Simulation summary

* the aqueous cleavage of the Si-O bond of Si(OH)3-OAl(OH)2(H2O) (a cluster model of a silicate of Al) by HF, 3 further explicit waters, etchant at 1 mol/L, associative path: ωB97M-V/SMD//B3LYP-D4 (remark: this method missed its lab check; includes the metal's uptake of water; the metal may hold too few waters; forms with a further bridge, which can be much lower, were left out) electronic energy of the first transition state relative to the separated reactants (Si-F forms) -65.2 kJ/mol, electronic energy of the first intermediate relative to the separated reactants (adduct) -67.7 kJ/mol